Computed values

We ran transition-state theory on optB88-vdW//r²SCAN+rVV10 on the reaction O-H* + SiMe2Cl2 → O-SiMe2Cl* + HCl (SiMe2Cl2 = dichlorodimethylsilane) on amorphous SiO2 with 4.1 OH per 100 Å² of surface (1.45 nm² cell, gas at 10 Pa) (remark: r2SCAN+rVV10 missed its lab check on sticking probabilities; one patch of a glass that a learned potential made; the adsorbed and transition states count from slightly different forms of the surface; the reference surface relaxed to a lower form; the slab has a lower form) and found that its Arrhenius activation energy for reaction from the adsorbed state (250 °C) is 1.12 eV and its log10 k_fwd (k_fwd in s⁻¹, adsorbed reactant) at 250 °C is 0.4.